## intermetallic Pt2CuAl3 (P-4m2, #115), neutral Al monovacancy (V_Al) (next to 5 Al, 1 Cu and 4 Pt), 24-atom supercell
r2SCAN meta-GGA results
average outward relaxation of the first-neighbor shell around the defect: -0.009 Å
greatest distance moved by any host atom: 0.067 Å

## SeO2 (selenium dioxide) (Pmc21, #26), Al dopant on a Se site (Al_Se) (site 2 of 2), on 1 of 8 sublattice sites
HSE06+D3(BJ) results
remark: doubtful
theoretical largest energy gap near the Fermi level: 3.322 eV

## Ga2TeSe, neutral Te monovacancy (V_Te) in a sheet, relative to the pure elements, supercell of 32 atoms
GGA-PBEsol results
defect formation enthalpy ΔH_f: 2.14 eV

## rutile-type tungsten dioxide, (101) facet, 9.4 Å slab
r2SCAN+SOC results
γ_surf: 1.12 J m-2

## NiAl2O4 (nickel aluminate) (Imma, #74)
WC results
largest local magnetic moment (spin contribution): 1.554 μ_B

## CsVCl6 (cesium vanadium chloride) (F-43m, #216)
HSE06 hybrid DFT results
theoretical largest energy gap near the Fermi level: 2.157 eV
theoretical energy gap between occupied and unoccupied states: 2.157 eV

## rhombohedral LAO, Br dopant on an O site (Br_O), on 1 of 24 sublattice sites
HSE06 hybrid DFT results
remark: doubtful: it includes the strain energy of another functional's geometry
substitution energy E_sub: 9.35 eV

## intermetallic Ni2AgAl3 (P4/mmm, #123), (110) facet, 6.1 Å slab
r2SCAN meta-GGA results
average distance from each atom to its closest neighbor: 2.496 Å
film thickness (nucleus to nucleus): 4.262 Å
shortest interatomic distance: 2.372 Å